Simulation summary

With r2SCAN ΔSCF, we obtain for the complex formed by a Ge-for-Ga substitution and a Zn-for-Ga substitution in GaN (charge 0, atom: Zn with 4 N at 2.00 to 2.07 Å, part of the defect) (remark: such values missed their lab check, which had only other elements) a Zn 2p core-level binding energy shift relative to substitutional Zn on the Ga site in charge state -1 of 0.50 eV, an initial-state Zn 2p binding-energy shift with respect to the Zn_Ga defect with charge -1 of 0.50 eV and a final-state relaxation contribution to the Zn 2p BE shift (reference: Zn on the Ga sublattice at charge -1) of 0.00 eV.

With r2SCAN+rVV10, we obtain for a wurtzite Ga0.67Sc0.33N(0001) capacitor with short-circuited Rh(111) electrodes (8 cation planes thick, ordered alloy with zigzag chains of the rarer cation, fcc Rh strained to fit the film, abrupt single-domain model) (remark: not checked against measurements) a principal strain ε_min of the electrode constrained to the film lattice (negative if compressive) of 2.5 % and a principal strain ε_max of the electrode constrained to the film lattice (negative if compressive) of 2.5 %.

Calculations on gaseous AlH3(OMe2) (name: (dimethyl ether)trihydridoaluminium) with binary-encounter-Bethe (BEB) theory on G0W0 levels//ωB97X-D3(BJ) (remark: not checked against measurements) yield an electron energy at the ionization cross section maximum of 70 eV.

Calculations on Mn at the Σ3 (110) twist grain boundary in bcc Mo (substituting for Mo, 1.19 solute atoms per nm²) with LDA + Landauer transport (remark: the same calculation in r2SCAN missed its lab check on pure metals' clean boundaries; the functionals differ widely on the added resistance; what a magnetic solute adds depends strongly on the functional; the functionals differ on the solute's moment; may not be converged) yield an excess specific resistance relative to the clean boundary of 0.049 fΩ m², an ASR (area-specific resistance) of 0.776 fΩ m², a mean electron reflectance of 48.5 % and a G/A (Landauer) of 0.6248 ×10¹⁵ S/m².

With r2SCAN-D4/SMD//B3LYP-D4, we obtain for the aqueous oxidation of the Si-H bond of Si(OSiH3)2(SiH3)-H (a cluster model of silicon's native oxide) by H2SO5 (3 further explicit waters, etchant at 1 mol/L, its parts already together, multistep oxidation) (remark: this method missed its lab check; the change with temperature is unreliable) a decadic logarithm of the Eyring–Polanyi rate per bond in s⁻¹ at 80 °C with the pre-formed etchant complex at 1 mol dm⁻³ of -1.0 and a decadic logarithm of the Eyring–Polanyi rate per bond in s⁻¹ at 130 °C with the pre-formed etchant complex at 1 mol dm⁻³ of -0.5.

Calculations on CH on S's site in free-standing monolayer 1T-ZrS2 with r2SCAN+rVV10 (remark: a lower bound, as the guest's own compounds aren't counted; not checked against measurements) yield a formation energy of the neutral defect under Zr-rich conditions, with C from graphite and H from H2 gas of 1.43 eV and a formation energy of the neutral defect under S-rich conditions, with C from graphite and H from H2 gas of 4.02 eV.

Calculations on AlBrI2(ads) → AlBrI(ads) + I(ads) on Al-terminated D023-ZrAl3(110) with RPBE//rev-vdW-DF2 (remark: the saddle is mainly another motion than the bond's breaking) yield a barrier height from the adsorbed reactant to the transition state of 0.01 eV and a saddle-point energy with respect to the gaseous reactant of -1.55 eV.

Calculations on a F interstitial defect in Ni2Al3 (P-3m1) (under 1 bar each of HF and H2, if no compound forms) with r2SCAN (remark: not checked against measurements) yield a log10 of the fluorine solubility (atoms per host atom) at 100 °C of -6.5, a log10 of the fluorine solubility (atoms per host atom) at 400 °C of -5.5 and a log10 of the fluorine solubility (atoms per host atom) at 800 °C of -4.9.

With transition-state theory on rev-vdW-DF2//r2SCAN+rVV10, we obtain for the reaction MgCp2 → Mg(C5H5)* + C5H5* (dissociative adsorption) on bare Ge(100), with buckled dimers (p(2×2)) (1.28 nm² cell) (remark: r2SCAN+rVV10 missed its lab check on barriers) a lg(k/s⁻¹), intermediate → TS, at 100 °C of 5.3, a lg(k/s⁻¹), intermediate → TS, at 200 °C of 7.0, a lg(k/s⁻¹), intermediate → TS, at 300 °C of 8.1 and a lg(k/s⁻¹), intermediate → TS, at 400 °C of 8.9.

Calculations on an O atom (bonded to 1 Ga and 2 Zn; 3.91 Å from the defect) at an O vacancy (charge 0; the missing O was bonded to 1 Ga and 3 Zn; nearest metals Ga at 1.4 Å, Zn at 2.0 Å, Zn at 2.4 Å, Zn at 2.5 Å and Ga at 3.4 Å) in amorphous GaZnO_x (Ga/Zn = 1/2) with LAK on r2SCAN geometries (remark: such values missed their lab check; a learned potential made the glass; includes a lasting rearrangement of the glass) yield a C_Q(¹⁷O) of 4.96 MHz.

With r2SCAN, we obtain for the complex formed by an O-for-N substitution and an O-for-N substitution in hexagonal BN (at the measured lattice, charge 0) (remark: such values missed their lab check) an initial-state chemical shift of the nitrogen 1s binding energy for one atom 3.7 Å from the centre of the defect, referenced to the perfect lattice of -0.11 eV.

With PBEsol ΔSCF on r2SCAN geometries, we obtain for the complex formed by a Ga-for-Al substitution and an Y-for-Al substitution in sapphire (Al2O3) (charge -2, atom: Y with 6 O at 2.15 to 2.21 Å and 1 Ga at 2.60 Å, part of the defect) (remark: such values missed their lab check, which had only other elements; less sure, as charge may have moved towards the hole) an Y 3d core-level binding energy shift relative to substitutional Y on the Al site in charge state 0 of -2.57 eV.

With PBEsol on HSE06 geometries, we obtain for the complex formed by an Al-for-Ga substitution and a Fe-for-Ga substitution in beta-Ga2O3 (charge +1, spin 2, on the Ga site with 6 O at a mean 2.00 Å and the Ga site with 6 O at a mean 2.00 Å, about C1 symmetry, nucleus: Al with 6 O at 1.87 to 1.99 Å, part of the defect, 3.07 Å from the atom with the most spin) (remark: the ground state is unsure; the isotropic part lacks core polarization) an a_iso(²⁷Al) of 1.83 MHz and a b(²⁷Al) = (A∥ − A_iso)/2 of 0.79 MHz.

With PBEsol on r2SCAN geometries, we obtain for Ag on C's site in HfC (Fm-3m) (remark: not checked against measurements) a defect formation energy of dissolved Ag, carbon chemical potential from diamond, Ag from its bulk of 5.04 eV.

With r2SCAN with HSE06 band edges, we obtain for a Rh-for-Zn substitution in zinc-blende ZnS (in the growth that favours it most, with chemical potentials relative to the elements of -0.25 eV for Rh and -1.07 eV for Zn) (remark: not checked against measurements) a defect formation energy at the valence band maximum (q = +2) of 0.79 eV, a defect formation energy at the valence band maximum (q = +1) of 1.00 eV, a defect formation energy at the valence band maximum (q = 0) of 1.72 eV, a defect formation energy at the valence band maximum (q = -1) of 4.12 eV, a defect formation energy at the valence band maximum (q = -2) of 7.62 eV and a defect formation energy at the valence band maximum (q = -3) of 11.34 eV.

Calculations on a native Si interstitial in 3C-SiC (3C polytype, charge +2, spin 1, about C3v symmetry) with r2SCAN on HSE06 geometries (remark: such values missed their lab check; the ground state is unsure; the cell is far too small for this state; not corrected for spin contamination; values under 150 MHz may be the supercell's) yield a spin-spin dipolar zero-field splitting parameter D of 11 MHz and a spin-spin ZFS parameter abs(ESS) of 0.00 MHz.

With r2SCAN, we obtain for a Ga atom (bonded to 4 O; 3.37 Å from the defect) at interstitial H (charge -1; as H on metal; nearest metals In at 1.9 Å, In at 1.9 Å, Zn at 2.3 Å, In at 2.7 Å and Ga at 3.3 Å) in a-InGaZnO (In:Ga:Zn = 3:2:1) (remark: not checked against measurements; a learned potential made the glass; usually not the lowest form at this charge; without the cell's charged background, about 0.2 eV higher per unit of positive charge; with the core hole its sign may differ) a Ga 1s binding energy shift in the initial-state approximation, relative to the Ga mean in the pristine film of 0.27 eV and an initial-state contribution to the Ga 1s binding energy shift, referenced to the same atom with no defect present of 0.31 eV.

Calculations on the reaction ScCp2Cl* → Sc(cyclo[CCHCHCHCH])CpCl* + H* on Sc/Si-terminated ScSi(010) (axes c < a < b) with optB88-vdW//rev-vdW-DF2 (remark: the same calculation in rev-vdW-DF2 missed its lab check) yield a barrier height from the adsorbed reactant to the transition state of 0.66 eV and a saddle-point energy with respect to the gaseous reactant of -1.92 eV.

With transition-state theory on r2SCAN+rVV10, we obtain for the reaction NH2N(CH3)2(g) → NH2* + N(CH3)2* (dissociative adsorption; NH2 goes to the N atom and N(CH3)2 to the Al atom) at two top atoms that face each other across a trough (bare Al and bare N) on AlN(10-10) (clean surface) (1.23 nm² cell) (remark: this method missed its lab check on barriers) a log10 of the number of barrier crossings per second per free site from the gas at 1 Torr and 1100 °C of 2.4, a log10 of the number of barrier crossings per second per free site from the gas at 1 Torr and 1350 °C of 2.4, a log10 of the number of barrier crossings per second per free site from the gas at 1 Torr and 1600 °C of 2.4, a decadic logarithm of the unimolecular rate constant (s⁻¹) for reaction of the adsorbed complex at 1100 °C of 5.6, a decadic logarithm of the unimolecular rate constant (s⁻¹) for reaction of the adsorbed complex at 1350 °C of 7.1 and a decadic logarithm of the unimolecular rate constant (s⁻¹) for reaction of the adsorbed complex at 1600 °C of 8.2.

With harmonic transition-state theory on r2SCAN+rVV10//rev-vdW-DF2, we obtain for the surface reaction SiCl2N(CH3)2_ads → SiClN(CH3)2_ads + Cl_ads on CoSi2(110), Co/Si termination (remark: the same calculation in rev-vdW-DF2 missed its lab check on barriers) a 200 °C forward rate constant, log10(k/s⁻¹) of 10.0, a 300 °C forward rate constant, log10(k/s⁻¹) of 10.7, a 400 °C forward rate constant, log10(k/s⁻¹) of 11.2 and a log10(k_rev/s⁻¹) at 300 °C, per site at unit coverages of 11.1.

Calculations on O interstitial (O_i) near the interface, m-HfO2(001) on a-SiO2 (5.5 Å into the amorphous SiO2 from interface 1, bonded to 1 O at charge +2, bonded to 2 Si at charge -2) with TASK (remark: one site in one model; a metastable level in HSE06; includes a wider rearrangement of the stack; the defect moves or rebonds away from this site; its depth differs with its charge; the same calculation in HSE06 missed its lab check) yield an ε(+2/+1) − E_VBM (monoclinic HfO2) of 3.00 eV and an ε(0/-1) − E_VBM (monoclinic HfO2) of 3.01 eV.

Calculations on the surface reaction SiH3SiH* → SiH3* + SiH* on tetragonal MoSi2(110) (Mo/Si termination) with rev-vdW-DF2 (remark: not checked against measurements) yield a ΔE of reaction with adsorbates at infinite separation of 0.13 eV.

Calculations on vacancy-assisted Ni migration in Pd2Si (P-62m) (on Pd's site, paired with a vacancy of Pd) with optB86b-vdW on r2SCAN geometries (remark: the same calculation in r2SCAN missed its lab check) yield an activation energy for diffusion with a frozen-in vacancy concentration of 1.15 eV.

Calculations on Y on Ge's site next to a vacancy of O in alpha-quartz GeO2 (P3121) (charge 0, spin 1/2, about C1 symmetry, nucleus: O with 2 Ge at 1.77 to 1.78 Å and 1 Y at 2.90 Å, 1.78 Å from the atom with the most spin) with r2SCAN on HSE06 geometries (remark: this charge is never the stable one; in a test radical the isotropic part was over 25% off the all-electron value) yield an a_iso(¹⁷O) of -46.4 MHz and a uniaxial hyperfine constant b of the oxygen-17 nucleus (A∥ = a + 2b) of -17.7 MHz.